First-principles data

r²SCAN gives an O atom (neighbours Ga at 1.96 Å (which has 4 O), Ga at 1.97 Å (4 O), Zn at 2.07 Å (3 O), Zn at 2.07 Å (4 O); 1.94 Å from the defect) at an O vacancy holding one H (charge +1; as H on metal; the missing O was bonded to 1 In, 1 Ga and 1 Zn; nearest metals Zn at 1.8 Å, Ga at 2.2 Å, In at 2.2 Å, Ga at 3.2 Å and Zn at 3.7 Å) in low-density a-InGaZnO$_4$ (ρ = 4.75 g/cm³) (remark: not checked against measurements; a learned potential made the glass; without the cell's charged background, about 0.2 eV higher per unit of positive charge; with the core hole its sign may differ) an initial-state O 1s binding-energy shift (relative to its element's mean in the defect-free film) of 1.01 eV and an initial-state O 1s binding-energy shift (relative to the same atom without the defect) of 0.94 eV.